{"compound": "amorphous Ta2O5 with 4.7 OH per nm²", "system": "reaction C5H13O3Si* + H* → C5H14O3Si at a full inhibitor layer of trimethoxy(propyl)silane (bound by Si(nPr)(OMe)3 + H* → SiC5H13O2* + CH4O; 1.6 per nm²), 1.27 nm² cell", "method": "r2SCAN+rVV10", "remark": "one patch of a glass that a learned potential made; other bonds change too; the slab has a lower form", "Bader charge of the reacting Ta atom at the transition state [e]": 3.07, "Bader charge of the reacting H atom at the transition state [e]": 0.64}
{"compound": "α-cristobalite SiO₂(101) with single silanols (one OH per surface Si) at 4.9 per nm²", "system": "reaction O-TaCl4* + AlMe3 → O-TaMeCl3* + AlMe2Cl (ligand swap with a co-reactant; following O-H* + TaCl5 → O-TaCl4* + HCl; the grafted Ta is bonded to one O and one OH of the surface), 1.63 nm² slab cell", "method": "r2SCAN+rVV10", "Bader charge of the reacting Ta atom at the transition state [e]": 2.68, "Bader charge of the reacting Cl atom at the transition state [e]": -0.77, "Bader charge of the reacting Al atom at the transition state [e]": 2.38, "Bader charge of the reacting C atom at the transition state [e]": -0.57}